* K2 Nb1 O6 Sn1 (space group Fm3̄m, #225), neutral niobium antisite on the tin site (Nb_Sn), 40-atom cell, from the pure elements: DFT-r2SCAN formation energy E_f -6.39 eV
* Al4 Ni5 Zr1 (space group P4/mmm, #123), neutral vacant nickel site (Va_Ni) (site 2 of 3), 40-atom cell, from the pure elements: DFT (LDA) (remark: doubtful: it includes the strain energy of another functional's geometry) formation energy E_f 1.81 eV
* Nb1 S7 Te1 W3 (space group P3m1, #156), neutral native niobium interstitial (Nbᵢ), 36-atom cell, from the pure elements: r²SCAN+SOC (remark: doubtful: it includes the strain energy of another functional's geometry) formation energy E_f 2.87 eV
* Al1 La3 S7 V1 (space group P6₃, #173), neutral vacant sulfur site (Va_S) (site 1 of 3), 24-atom cell, from the pure elements: DFT-r2SCAN (remark: not the ground state) formation energy E_f 4.39 eV
* Br3 Ru1 (space group P6₃/mcm, #193), neutral native bromine interstitial (Brᵢ), 24-atom cell, Ru-rich: PET-MAD-S 1.6 (machine-learned potential) (remark: doubtful: it includes the strain energy of another functional's geometry) formation energy E_f 2.64 eV
* K1 S5 Ta1 (space group P2₁/c, #14), neutral native sulfur interstitial (Sᵢ), 56-atom cell, from the pure elements: r²SCAN+SOC (remark: doubtful: it includes the strain energy of another functional's geometry) formation energy E_f 0.67 eV
* Hf1 Se6 Sn2 (space group P3̄m1, #164), neutral vacant selenium site (Va_Se) (site 3 of 3), 36-atom cell, from the pure elements: r²SCAN+D3(BJ)-ATM (remark: doubtful: it includes the strain energy of another functional's geometry) formation energy E_f 1.61 eV
* AgVF6 (space group P42/mcm), neutral V vacancy, 32-atom cell, from the pure elements: DFT-r2SCAN formation energy E_f 17.13 eV
* BeSnPAs (space group Cc), neutral P vacancy, 32-atom cell, from the pure elements: DFT-PBEsol formation energy E_f 2.04 eV
* ordered Cd₀.₈Zn₀.₂Te (space group I4̄, #82), neutral zinc antisite on the cadmium site (Zn_Cd), 30-atom cell, from the pure elements: DFT-PBEsol formation energy E_f 0.03 eV
* Na2LiRhH6 (space group P-3m1), neutral Li-on-Na antisite, 60-atom cell, from the pure elements: r²SCAN+D3(BJ)-ATM formation energy E_f 0.02 eV
* Al4 Ga1 In2 P7 (space group Imm2, #44), neutral gallium antisite on the phosphorus site (Ga_P) (next to 4 Al), 28-atom cell, from the pure elements: vdW-DF-C09 (remark: doubtful: it includes the strain energy of another functional's geometry) formation energy E_f 3.46 eV
* Pt13 Rh3 (space group Amm2, #38), neutral vacant rhodium site (Va_Rh) (next to 11 Pt and 1 Rh), 32-atom cell, Rh-rich: vdW-DF (remark: doubtful: it includes the strain energy of another functional's geometry) formation energy E_f 0.23 eV
* Ru1 Ta3 (space group Pm3̄n, #223), neutral vacant tantalum site (Va_Ta), 32-atom cell, Ta-rich: DFT-HSE06 (remark: doubtful: it includes the strain energy of another functional's geometry) formation energy E_f 4.11 eV
* Ge4 Sn3 (space group P1̄, #2), neutral vacant tin site (Va_Sn) (site 3 of 3), 28-atom cell, Ge-rich: PET-OMat-S (machine-learned potential) formation energy E_f 1.79 eV
* In5 Rh1 (space group Pmma, #51), neutral vacant indium site (Va_In) (site 1 of 4), 24-atom cell, Rh-rich: DFT-HSE06 (remark: doubtful: it includes the strain energy of another functional's geometry) formation energy E_f 0.82 eV